orthorhombic BaRh (Cmcm)
functional: DFT-r2SCAN
average interband contribution to Im(ε) in the 800–2500 nm range: 12

Ti6MoIr5 (Cmmm)
functional: DFT-r2SCAN
average interband contribution to Im(ε) in the 800–2500 nm range: 28

tetragonal Ti5NiZn4 (P4/mmm)
functional: DFT-r2SCAN
average interband contribution to Im(ε) in the 800–2500 nm range: 29

hexagonal Sr2Pt6Ge3 (P-62m)
functional: DFT-r2SCAN
average interband contribution to Im(ε) in the 800–2500 nm range: 31